First-principles data

Mo2SiSe2S4 [P-3m1], temperature: 500 | r2SCAN+rVV10 | phonon thermal conductivity κph in the direction where it is highest, from the Boltzmann equation with r2SCAN at 500 K 32.27 W/m-K | isotropic average of the lattice thermal conductivity tensor at 500 K without isotopic disorder (phonon Boltzmann equation, r2SCAN meta-GGA) 23.08 W/m-K | four-phonon contribution to the total scattering rate of heat-carrying phonons at 500 K (BTE, r2SCAN) 3.8 % | phonon mean free path at 50% cumulative lattice thermal conductivity at 500 K (BTE, r2SCAN) 65.0 nm | κ_lat along the a axis at 500 K from the phonon Boltzmann equation in r2SCAN 32.27 W/m-K | r2SCAN lattice thermal conductivity κL in the b direction at 500 K from the phonon Boltzmann equation 32.27 W/m-K
ZnGa2SnP4 [I-42m], temperature: 500 | r2SCAN | phonon thermal conductivity κph in the direction where it is highest, from the Boltzmann equation with r2SCAN at 500 K 27.26 W/m-K | isotropic average of the lattice thermal conductivity tensor at 500 K without isotopic disorder (phonon Boltzmann equation, r2SCAN meta-GGA) 28.76 W/m-K | four-phonon contribution to the total scattering rate of heat-carrying phonons at 500 K (BTE, r2SCAN) 22.4 % | phonon mean free path at 50% cumulative lattice thermal conductivity at 500 K (BTE, r2SCAN) 273.9 nm | κ_lat along the a axis at 500 K from the phonon Boltzmann equation in r2SCAN 27.26 W/m-K | r2SCAN lattice thermal conductivity κL in the b direction at 500 K from the phonon Boltzmann equation 27.26 W/m-K
AlN, temperature: 500 | r2SCAN | phonon thermal conductivity κph in the direction where it is highest, from the Boltzmann equation with r2SCAN at 500 K 165.93 W/m-K | isotropic average of the lattice thermal conductivity tensor at 500 K without isotopic disorder (phonon Boltzmann equation, r2SCAN meta-GGA) 160.69 W/m-K | four-phonon contribution to the total scattering rate of heat-carrying phonons at 500 K (BTE, r2SCAN) 4.0 % | phonon mean free path at 50% cumulative lattice thermal conductivity at 500 K (BTE, r2SCAN) 95.8 nm | κ_lat along the a axis at 500 K from the phonon Boltzmann equation in r2SCAN 165.93 W/m-K | r2SCAN lattice thermal conductivity κL in the b direction at 500 K from the phonon Boltzmann equation 165.93 W/m-K